Calculated properties

According to MACE-MPA-0 (machine-learned potential), Zr4PtCu [I422] (+2% biaxial strain in the (100) plane) has a cell volume per atom of 20.3 Å^3/atom.

According to PBEsol, Nb2W3 [R-3m] has a cell volume per atom of 16.3 Å^3/atom.